First-principles data

crystal	space group	method	remark	hole mass (harmonic mean over directions) [m_e]
LiScSTe	Cc, No. 9	DFT (r2SCAN)	doubtful	2.737